Simulation summary

DD-r2SCANH+SOC gives MgAl2SnO6 [R3, no. 146] a calculated smallest valence-to-conduction band gap at the same k-point of 6.819 eV.
DFT (r2SCAN) gives Cs3AuBr2 [Immm] a mean high-frequency relative permittivity of 2.786 and a direction-averaged n(0) of 1.669.
RS-DDH predicts that GeSi5C6 [C222, no. 21] has a calculated smallest valence-to-conduction band gap at the same k-point of 2.358 eV.
DFT (PBEsol) predicts that RbAg2CuS2 [I4/mmm, no. 139] has a volume per atom of 23 Å³ per atom.
HSE06+BSE predicts that BeGeN2 [I-42d, no. 122] has a real part of the complex refractive index at 589 nm with excitonic effects of 2.292.
SCAN gives Ba2Pb2P2O [I4/mmm, no. 139] (remark: doubtful: it includes the strain energy of another functional's geometry) a formation energy from the elements of -1.0 eV atom⁻¹.
DFT-LDA predicts that thorium nitride bromide [P4/nmm, no. 129] (-1.5% biaxial strain in the (001) plane) (remark: doubtful: it relaxed to a cell whose proportions differ from the given one's by over 8%; without LO-TO splitting) has an ω_max(Γ) of 577 cm-1.
DFT (PBEsol) gives Sc2InAl3N6 [P-3m1, no. 164] a lowest ω_opt(Γ) (< 0 if imaginary) of 93.92 cm-1, a mean high-frequency relative permittivity of 7.788, a lattice thermal conductivity (κxx + κyy + κzz)/3 at 300 K of 12.94 W/m·K, a κL perpendicular to c at 300 K of 14.28 W/m·K, a c-axis lattice thermal conductivity at 300 K of 10.28 W/m·K and a direction-averaged lattice contribution to the thermal conductivity at 300 K with every element isotopically pure of 12.95 W/m·K.